DFT results

| Formula | Space group | Functional | Lattice constant a [angstrom] | b [angstrom] | c-axis length [angstrom] | Calculated density [g/cm^3] | Mean nearest-neighbour distance [angstrom] | Angle between the a and c axes of the conventional cell [degrees] |
|---|---|---|---|---|---|---|---|---|
| CoPtNi$_{6}$Si$_{4}$ | Pm | PBE | 5.139 | 3.721 | 7.237 | 8.621 | 2.324 | 90.31 |